* MeOH adsorbed on GaAs(100)-(2×2), ending in As dimers with one H each, coverage 0.78 × 10¹⁴ cm⁻², molecular state: r2SCAN+rVV10 shortest non-bonded adsorbate H to surface As distance 2.56 Å, maximum change in O–H bond length upon adsorption 0.008 Å, maximum change in C–O bond length upon adsorption 0.006 Å, maximum change in C–H bond length upon adsorption -0.006 Å